At the PBEsol ΔSCF on r2SCAN+rVV10 geometries level, a surface Ru atom (bonded to H, 6 Al and 4 Ru; level with the adsorbate-free surface's top heavy atom) beside intact adsorbed AlEt3 on clean RuAl(110) (coverage = 1.00/nm2) (remark: its lab check passed, but had no case like this; its calibration, in a metal, may not carry over) shows a Ru 3d5/2 BE (vs. EF, one-point calibration to experiment) of 278.66 eV.
At the RPBE ΔSCF on r2SCAN+rVV10 geometries level, a Ru atom (in C10H9Ru; bonded to 10 C) of the adsorbed product of the step RuCp2 → C10H9Ru* + H* (RuCp2 dissociates at a C-H bond of a ring) on bare Ru(0001) (coverage 0.99 per nm²) (remark: its lab check passed, but had no case like this; the product may have lower forms; less sure for a transition metal in a compound) shows a Ru 3d5/2 BE (vs. EF, one-point calibration to experiment) of 280.18 eV and a Ru 3d5/2 CLS relative to the substrate component of 0.19 eV.